Simulation summary

| compound | case | theory | remark | Ga 1s BE shift (initial state only) vs. mean Ga BE of the defect-free film [eV] | initial-state ΔBE(Ga 1s) vs. the same atom without the defect [eV] |
|---|---|---|---|---|---|
| low-density a-InGaZnO4 model with ρ = 5.24 g·cm⁻³ | Ga atom (bonded to 5 O; 3.81 Å from the defect) at an O vacancy holding one H (charge +1; as H on metal; the missing O was bonded to 2 In and 2 Zn; nearest metals In at 2.0 Å, Zn at 2.2 Å, In at 2.2 Å, Zn at 2.3 Å and Ga at 3.4 Å) | r2SCAN | not checked against measurements; a learned potential made the glass; without the cell's charged background, about 0.2 eV higher per unit of positive charge; with the core hole its sign may differ | 0.04 | 0.16 |